First-principles data

Within HSE06 hybrid DFT, Ga on As's site next to a vacancy of As in zinc-blende GaAs [F-43m] (net spin 0 μB at charge +1 and 1 μB at charge 0, in a metastable form at charge 0) (remark: from an extrapolated curve; such barriers missed their lab check, and real ones can be far lower) is found to have a height of the crossing point above the initial-state minimum in the configuration coordinate diagram, electron capture at q = +1 of 0.01 eV.
Within DD-r2SCAN, the F_O–W_In complex in monoclinic InGaZnO4 [P2/m] (with its cations ordered, on the In site with 6 O neighbours at a mean 2.19 Å and the O site with 1 Ga + 3 In neighbours at a mean 2.15 Å, net spin 1 μB at charge +3 and 2 μB at charge +2) (remark: the pair isn't bound at some charges) is found to have a (+3/+2) level relative to the valence band maximum of 2.85 eV and a (+3/+2) level's depth below the conduction band minimum of 1.24 eV.
Within PBE0-D3(BJ) on r2SCAN+rVV10 geometries, one NH3 molecule in a-SiO_x with x = 1.5 (simulation cell: Si44O66) (at one cell's bottleneck, in a ring of 9 Si and 6 O atoms, centred 1.85 Å from the nearest atom of the undisturbed glass, closest contact H to O 1.90 Å) (remark: not checked against measurements; the glass is a bond-switching model; for the intact gas, which may also react with the glass) is found to have an energy barrier for permeation from the gas phase to the highest saddle point on the most favourable path through the glass of 0.85 eV and an energy barrier for diffusion along the easiest path through the glass (highest point minus lowest-energy site) of 1.48 eV.
Within DD-r2SCAN, the point defect Os_Mg in MgO (net spin 1 μB at charge +1 and 0 μB at charge 0) (remark: such values missed their lab check) is found to have a relaxation energy in charge state +1, from the equilibrium geometry of charge state 0 of 1.23 eV, a HR factor, q = +1, starting at the q = 0 geometry of 15, an effective vibrational energy ħΩ of the charge +1 state along the +1/0 configuration coordinate of 80 meV, a relaxation energy in charge state 0, from the equilibrium geometry of charge state +1 of 1.27 eV, a HR factor, q = 0, starting at the q = +1 geometry of 16 and an effective vibrational energy ħΩ of the charge 0 state along the +1/0 configuration coordinate of 78 meV.
Within PW6B95-D3(BJ)//ωB97X-D3(BJ), the reactant complex of the gas-phase protolysis Al(CH3O)2Cl + CH3OH → Al(CH3O)3 + HCl (singlet) (remark: not checked against measurements) is found to have a ΔH(298 K) relative to separated reactants of -107.5 kJ mol⁻¹.
An O atom (bonded to 2 In and 2 Zn; 3.10 Å from the defect) at interstitial H (charge +1; as a hydroxyl; nearest metals Zn at 2.3 Å, Zn at 2.5 Å, In at 2.8 Å, In at 2.8 Å and In at 3.0 Å) in a-InZnO (In:Zn = 1:3) was studied in LAK on r2SCAN geometries (remark: such values missed their lab check; a learned potential made the glass; includes a lasting rearrangement of the glass), where its ¹⁷O C_Q equals 3.21 MHz.
CH3CH2I* → CH2CH2I* + H* on Mo(110) precovered with 5.3 Br/nm² (1.12 nm² cell) was studied in harmonic transition-state theory on r2SCAN+rVV10//rev-vdW-DF2 (remark: the same calculation in rev-vdW-DF2 missed its lab check on clean surfaces' barriers; the layer rearranges into a higher form than its reference, and a lower one may exist; any barrier to entering the layer is left out; the saddle is mainly another motion than the bond's breaking; further bonds break past the saddle), where its log10 of the probability of reaction per impinging gas molecule at 300 °C, provided the layer does not block it equals 0.0.
the gas-phase abstraction SiH(N(CH3)2)3 + CH3 → Si(N(CH3)2)3 + CH4 was studied in ωB97X-D3(BJ), where its C-H bond length in the second product (bond formed by the reaction) equals 1.10 Å, its C-H Mayer BO (bond formed, product 2) equals 1.00 and its Hirshfeld charge of the carbon atom in the second product equals -0.17 e.
An Al atom (bonded to 3 Cl, and to F of the surface) of intact adsorbed AlCl3 on β-phase Si3N4(0001) with F and NH densities of 6.0 and 6.0 per nm² (coverage 0.67 per nm²) was studied in HSE06 ΔSCF on r2SCAN+rVV10 geometries (remark: not checked against measurements), where its Al 2p3/2 BE shift from Al with 3 bonded Cl neighbors in AlCl3 vapor equals -1.68 eV.
Within r2SCAN+rVV10, the band of the antisymmetric Hf-O stretch of O bonded to three Hf (mixed with the Hf-O stretch of O bonded to two Hf; the 3rd highest in wavenumber of 3 such; one mode per cell) at the reacting site after the step O-H* + (O)2HfCl2* → (O)3HfCl* + HCl (earlier: HfCl4 binds at O-H and loses Cl as HCl, then the grafted group loses Cl as HCl to another O-H; one surface proton had also moved) on hydroxylated m-HfO2(001) with 7.6 bridging OH/nm² (1.1 nm² cell) (remark: such values missed their lab check in r2SCAN+rVV10; the product may have lower forms) is found to have a harm. freq. of 636 cm-1 and a harmonic wavenumber ν̃ of the deuterated analogue (D instead of H) of 638 cm-1.
the gas-phase dissociative ionization e⁻ + SbCl3(SMe2) → SbCl2(SMe2)⁺ + Cl + 2 e⁻ was studied in CCSD(T)//ωB97X-D3(BJ) (remark: not checked against measurements), where its thermochemical threshold at 0 K equals 9.74 eV.
Within r2SCAN+rVV10, a surface Ta atom (bonded to 5 N, and to O of the adsorbate; 0.6 Å below the adsorbate-free surface's top heavy atom; one of 4 alike) beside intact adsorbed dicobalt hexacarbonyl tert-butylacetylene on bare cubic TaN(100), distorted (coverage 0.65 per nm²) (remark: the thin slab distorts; the surface is metastable, as it has a lower form; a lower magnetic state wasn't used; partly dissociated, with a bond stretched by over 18%) is found to have a minimum Ta–N bond length of 2.21 Å, a longest Ta–N bond of 2.29 Å and a substrate–adsorbate bond distance d(Ta–O) of 2.13 Å.
Within HISS + one-dimensional multiphonon theory with HSE06 coupling, the point defect Ru_Sn in tetragonal rutile SnO2 (net spin 3 μB at charge +1 and 2 μB at charge 0) (remark: other routes probably dominate; such values missed their lab check badly, and real capture can be far faster) is found to have an electron-capture cross section of the +1 charge state at 300 K, direct multiphonon process of 4.2e-22 cm².
Within r2SCAN ΔSCF, the metal atom (of those within 4 Å) whose 1s level changes most at an O vacancy (charge +2) in amorphous In-Ga-Zn oxide (In:Ga:Zn = 4:1:1) (remark: not checked against measurements; a learned potential made the glass; without the cell's charged background, about 0.2 eV higher per unit of positive charge; most sites include a lasting rearrangement of the glass) is found to have an average In 3d chemical shift at 22 indium sites from the mean indium binding energy in the defect-free film of 0.42 eV, an In 3d binding energy minus its mean value in the defect-free film (minimum over 22 In sites) of -0.64 eV and a shift in In 3d core-electron binding energy (ΔCEBE) from the In average of the film without defects, maximum of 22 indium sites of 0.89 eV.
a near-interface Si dangling bond backed by three O, SiO2 on Si(110) (4.3 Å into the amorphous SiO2 from interface 2, total charge 0, reaction: Si-H + HCl → Si-Cl + H2) was studied in HISS (remark: one path at one site in one model; the reactants have a lower arrangement; not checked against measurements), where its IS energy vs. isolated neutral passivated site + HCl(g) equals 1.15 eV.
Within HSE06 on r2SCAN geometries, potassium interstitial in amorphous Sc2O3 (charge +1, Fermi level at mid-gap, mean over cells' lowest sites) (remark: not checked against measurements; a learned potential made the glass) is found to have a solution energy relative to an isolated K atom of -1.46 eV.
Cr impurity in cubic Ta [Im-3m] was studied in PBEsol on r2SCAN geometries (remark: the same calculation in r2SCAN missed its lab check), where its Q_int (equilibrium, from the most stable site) equals 3.62 eV.
The C_N–O_N complex in h-BN (at the measured lattice, charge +1, spin 1/2, about Cs symmetry) was studied in HSE06 hybrid DFT, where its combined contribution of all boron atoms to the net spin magnetisation equals 0.14 electrons, its combined contribution of all carbon atoms to the net spin magnetisation equals 0.60 electrons, its combined contribution of all nitrogen atoms to the net spin magnetisation equals 0.26 electrons and its combined contribution of all oxygen atoms to the net spin magnetisation equals 0.01 electrons.
Within LAK ΔSCF on r2SCAN geometries, an O atom (neighbours Zn at 1.92 Å (which has 5 O), Zn at 1.94 Å (4 O), In at 2.15 Å (4 O); 3.05 Å from the defect) at an O vacancy holding one H (charge +1; as H on metal; the missing O was bonded to 3 In; nearest metals In at 1.7 Å, In at 2.0 Å, In at 3.3 Å, Zn at 3.5 Å and In at 3.6 Å) in a-InZnO (In:Zn = 2:1) (remark: not checked against measurements; a learned potential made the glass; includes a lasting rearrangement of the glass; without the cell's charged background, about 0.2 eV higher per unit of positive charge) is found to have an O 1s binding energy relative to the average for oxygen in the defect-free film of -0.54 eV.
S on Si's site next to Zn on Si's site in diamond cubic Si [Fd-3m] (in its lowest form at each charge) was studied in HSE06 hybrid DFT, where its (+1/0) level relative to the valence band maximum equals 0.04 eV, its rate of change with pressure of E_T − E_V for the (+1/0) level equals -6 meV/GPa and its shift per unit pressure of the (+1/0) trap depth measured from the conduction band edge, E_C − E_T equals -11 meV/GPa.
Within HISS, the Si_Ga–V_Ga complex in GaN (net spin 1 μB at charge +1 and 2 μB at charge 0) (remark: the spin is unsure; may be a broken-symmetry spin state; such values missed their lab check) is found to have a relaxation energy in charge state +1, from the equilibrium geometry of charge state 0 of 0.72 eV, a HR factor, q = +1, starting at the q = 0 geometry of 17, an effective vibrational energy ħΩ of the charge +1 state along the +1/0 configuration coordinate of 38 meV, a relaxation energy in charge state 0, from the equilibrium geometry of charge state +1 of 0.72 eV, a HR factor, q = 0, starting at the q = +1 geometry of 16 and an effective vibrational energy ħΩ of the charge 0 state along the +1/0 configuration coordinate of 39 meV.
The reaction La-O + H2 → La-H + H-O of one molecule with one La-O bond in La2O3 (amorphous) (at one 2.44 Å bond picked for a low transition state, with the attacked La bonded to 6 O, and the leaving O to 4 La at angles of 90°, 119° and 137° to the bond) was studied in transition-state theory on r2SCAN+rVV10 (remark: not checked against measurements; a learned potential made the glass; the attacked bond doesn't fully break; no tunnelling or back reaction), where its log10 of the frequency factor in s⁻¹ at 25 °C, zero-point term included equals 13.8, its log10 of the frequency factor in s⁻¹ at 400 °C, zero-point term included equals 13.3 and its log10 of the frequency factor in s⁻¹ at 900 °C, zero-point term included equals 13.1.
Within r2SCAN meta-GGA, the point defect H_i in wurtzite BeO [P63mc] (net spin 0 μB at charge +1 and 1 μB at charge 0, in a metastable form at charge 0) (remark: one charge is never the lowest (negative U)) is found to have a ΔQ (+1/0) of 2.01 amu^½ Å and a largest shift in atomic position between the relaxed +1 and 0 charge states of 0.39 Å.
A Hf atom (bonded to 4 O, and to 2 O of the surface) of intact adsorbed Hf(OMe)4 on OH-terminated anatase TiO2(001) (4.7 terminal OH nm⁻²) (coverage 0.78 per nm²) was studied in HSE06 ΔSCF on r2SCAN+rVV10 geometries (remark: not checked against measurements; the real surface's full reconstruction is left out; less sure for a transition metal in a compound), where its Hf 4f7/2 CLS vs. Hf bonded to 4 O in the free Hf(OMe)4 molecule equals 0.78 eV.